Calculated properties

- RbCuSn3 (I4mm), (001) surface: RPBE (remark: on the Cu side of (001), C next to Cu, O to Cu and Sn) activation barrier Ea for dissociating gaseous CO2 on the surface, calculated with the RPBE functional 1.722 eV, DFT-RPBE energy of side-by-side CO2 dissociation products 1.01 eV
- (010)-oriented CuGeAsTe surface (Pmn21): RPBE (remark: on (010), C next to Cu, O to Te) activation barrier Ea for dissociating gaseous CO2 on the surface, calculated with the RPBE functional 2.823 eV, RPBE transition-state energy for CO2 dissociation 2.82 eV, DFT-RPBE energy of side-by-side CO2 dissociation products 2.57 eV
- Sm2Cd7 (P-3m1), (0001) surface: RPBE (remark: on (0001), C next to Cd, O to Sm) activation barrier Ea for dissociating gaseous CO2 on the surface, calculated with the RPBE functional 1.144 eV, RPBE transition-state energy for CO2 dissociation 1.14 eV
- FeCo6Zn3 (P21/m), (10-2) surface: RPBE (remark: on (10−2), C nearest to Co, O to Fe) activation barrier Ea for dissociating gaseous CO2 on the surface, calculated with the RPBE functional 0.508 eV
- YTh5 (Cmmm), (131) surface: RPBE (remark: on (131), nearest to Y) activation barrier Ea for dissociating gaseous CO2 on the surface, calculated with the RPBE functional 0.038 eV
- (001)-oriented ZrNiZn4 surface (Pmma): RPBE (remark: on the Ni side of (001), C nearest to Ni, O to Zr) activation barrier Ea for dissociating gaseous CO2 on the surface, calculated with the RPBE functional 0.114 eV
- Cu2Mo3Se4 (P-1), (010) surface: RPBE (remark: on (010), next to Mo) activation barrier Ea for dissociating gaseous CO2 on the surface, calculated with the RPBE functional 2.559 eV, DFT-RPBE energy of side-by-side CO2 dissociation products 1.97 eV, RPBE transition-state energy for CO2 dissociation 2.56 eV
- (10-2)-oriented FeCo6Al3 surface (P21/m): RPBE (remark: on (10−2), C nearest to Co, O to Fe) activation barrier Ea for dissociating gaseous CO2 on the surface, calculated with the RPBE functional 0.535 eV
- Ba3Ge5 (Cmcm), (111) surface: RPBE (remark: on (111), with the saddle 0.23 eV below the gas) activation barrier Ea for dissociating gaseous CO2 on the surface, calculated with the RPBE functional 0.00 eV
- (101)-oriented Y2GaAs surface (Cmcm): RPBE (remark: on (101)) activation barrier Ea for dissociating gaseous CO2 on the surface, calculated with the RPBE functional 0.00 eV
- (010)-oriented La5Sb4Te surface (Immm): RPBE (remark: on (010), next to La) activation barrier Ea for dissociating gaseous CO2 on the surface, calculated with the RPBE functional 0.54 eV, RPBE energy barrier for CO2 dissociation from the molecularly adsorbed state 1.17 eV, RPBE transition-state energy for CO2 dissociation 0.54 eV, DFT-RPBE energy of side-by-side CO2 dissociation products -0.21 eV
- TaAs (I41md), (001) surface: RPBE (remark: on the Ta side of (001)) activation barrier Ea for dissociating gaseous CO2 on the surface, calculated with the RPBE functional 0.00 eV
- Mo3Se4 (R-3), (10-11) surface: RPBE (remark: on (10−11), next to Mo) activation barrier Ea for dissociating gaseous CO2 on the surface, calculated with the RPBE functional 2.055 eV, RPBE transition-state energy for CO2 dissociation 2.05 eV, DFT-RPBE energy of side-by-side CO2 dissociation products 1.50 eV